Calculations on a (100) slab of cubic magnesium hexafluorozirconate (outermost layer a half layer of F, subsurface MgZrF₄, from the bulk band edges) with r²SCAN yield an ionization energy of 10.69 eV.
Calculations on a (101) slab of WOF₃ [P2₁2₁2₁] (outermost layer F, subsurface a half layer of F, F, F and W, from the bulk band edges) with r²SCAN+U yield an electron affinity (EA) of 6.77 eV.